Simulation summary

1. SrO (strontium monoxide), ultrathin sheet: r²SCAN ionization energy 3.40 eV
2. ordered MoS₁.₅Se₀.₅, ultrathin sheet: PBEsol+SOC (remark: doubtful) ionization energy 5.50 eV